LC-ωPBE-D3(BJ)/SMD//B3LYP-D4 with no outer waters predicts that complex formation in aqueous solution according to [Ag(C2H8N2)(H2O)2]⁺ + C2H8N2 ⇄ [Ag(C2H8N2)2]⁺ + 2 H2O (ligand, in any protonation state: ethylenediamine) (remark: the same calculation in ωB97M-V/SMD missed its lab check; the method's mean absolute error on like measurements is 10.4 log units) has a log₁₀ K_bind (25 °C) of 8.3.
r2SCAN+rVV10 gives a surface O atom (bonded to Ga, and to Si of the adsorbate; 0.1 Å below the adsorbate-free surface's top heavy atom) beside the adsorbed product of the step O-H* + SiH3(NiPr2) → O-SiH3* + HNiPr2 on GaAs (110) face with all top gallium sites singly occupied by OH and all top arsenic sites singly occupied by hydrogen (at a coverage of 0.74/nm²) (remark: the surface is metastable, as it has a lower form; the product may have lower forms) a bonded O–Ga distance of 1.82 Å and a length of the O-Si bond to the adsorbed species of 1.62 Å.
r2SCAN+rVV10 predicts that the 10-cation-layer rutile (P42/mnm) TiO2(001) slab in vacuum (cell: 2×2, cell area: 84 Å², HF uptake: 8 per face per cell) (remark: not checked against measurements; sensitive to the arrangement of H) has an average cation–OH bond length for OH coordinated to 2 cations on the lower-vacuum-level face of 2.00 Å, a mean QTAIM charge of OH bonded to 2 cations at the surface with the lower vacuum energy level of -0.59 e, an average bond length of H2O bonded to 1 cation on the surface with the lower vacuum level of 2.11 Å and an average Bader charge q(H2O) at sites with 1 nearest-neighbour cation on the face of lower vacuum level of 0.08 e.
r2SCAN+rVV10 predicts that a shorted capacitor of polar (Pca21) Hf0.5Zr0.5O2 (001) between Ti-ended TiN(111) electrodes (8 cation planes thick, ordered alloy, rock-salt TiN strained to fit the film, abrupt single-domain model, polarization counted from cubic fluorite, with Ta in place of all the outermost cations and 1/2 O added for each outermost cation at its top interface, polarized toward the top interface, planes counted from the interface that the polarization points away from) (remark: not checked against measurements) has an out-of-plane polar cation–anion displacement δ_z in cation plane 2 of 0.28 Å, an out-of-plane polar cation–anion displacement δ_z in cation plane 3 of 0.29 Å, an out-of-plane polar cation–anion displacement δ_z in cation plane 4 of 0.30 Å, an out-of-plane polar cation–anion displacement δ_z in cation plane 5 of 0.30 Å, an out-of-plane polar cation–anion displacement δ_z in cation plane 6 of 0.31 Å and an out-of-plane polar cation–anion displacement δ_z in cation plane 7 of 0.31 Å.
r2SCAN+rVV10 predicts that polar orthorhombic (Pca21) HfO2 with Sc on 6.25% of the cation sites and compensating vacancies on 1.56% of the O sites (clamped to the polar phase's (111) plane at -3% biaxial strain, in its own lowest orientation, one quasi-random Hf30Sc2O63 cell) has an effective number of nearest neighbors of Sc of 6.3, a mean Sc bond length of 2.111 Å, an effective number of nearest neighbors of Hf of 6.7, a mean Hf bond length of 2.106 Å, an effective number of nearest neighbors of O of 3.4 and a mean O bond length of 2.105 Å.
PBEsol gives perovskite SrTiO3:Ca,Hf (1 Ca_Sr + 1 Hf_Ti per 8 f.u.) (single SQS, zero stress, space group P1, pseudocubic axes with a ≤ b ≤ c) (remark: not checked against measurements; the perovskite cell's tilts and polarity may come from its cation order; omits the quantum motion that keeps real SrTiO3 non-polar; includes local shifts around the defects) a mean Ti polar displacement along the a axis of 0.069 Å, an average Ti polar off-centering along b of 0.052 Å and an average c-axis polar displacement of titanium atoms of 0.082 Å.
HSE06 + one-dimensional multiphonon theory predicts that O on C's site next to a vacancy of C in 4H-SiC (P63mc) (on the hexagonal site of C and the quasi-cubic site of C, net spin 1 μB at charge +3 and 0 μB at charge +2) (remark: one charge is never the lowest (negative U); the pair isn't bound at some charges; the repulsion is overstated; such values missed their lab check badly, and real capture can be far faster) has a hole capture cross section by direct multiphonon emission at 300 K for the defect in charge state +2 of 1.8e-20 cm², a hole capture cross section by direct multiphonon emission at 150 K for the defect in charge state +2 of 6.4e-22 cm², a hole capture cross section by direct multiphonon emission at 450 K for the defect in charge state +2 of 8.6e-20 cm², a hole capture coefficient C_p at 300 K by direct multiphonon capture, initial charge state +2 of 1.6e-13 cm³/s and an activation energy of the hole capture cross section near 300 K for charge state +2 of 0.11 eV.
r2SCAN ΔSCF on r2SCAN+rVV10 geometries gives an I atom (bonded to Ti, and to Ir of the surface) of intact adsorbed TiI4 on bare Ir(111) slab (at a coverage of 0.98/nm²) (remark: its lab check passed, but had no case like this; partly dissociated, with a bond stretched by over 18%; at best metastable, as a reacted form is lower) an I 3d5/2 BE (vs. E_F, one-point calibration to experiment) of 619.45 eV.